crystal  space group  system  functional  remark  ¹⁹³Ir isotropic hyperfine coupling constant A_iso [MHz]
AlN  -  Ir replacing Al, charge 0, spin 1, about C3v symmetry, nucleus: Ir with 4 N at 2.06 to 2.07 Å, part of the defect and with the most spin  PBEsol on HSE06 geometries  transition-metal guests' couplings missed their lab check; much of the isotropic part may be the PAW potential's error; the PAW potential made test molecules' isotropic parts too large; the orbital term is left out, and may be large; the isotropic part lacks core polarization  -32.3
InGaZnO₄  P2/m  Ir replacing Ga, Ga and Zn ordered in rows, charge 0, spin 1, about Cs symmetry, nucleus: Ir with 5 O at 2.02 to 2.10 Å, part of the defect and with the most spin  PBEsol on HSE06 geometries  transition-metal guests' couplings missed their lab check; much of the isotropic part may be the PAW potential's error; the PAW potential made test molecules' isotropic parts too large; the orbital term is left out, and may be large; the isotropic part lacks core polarization  -14.3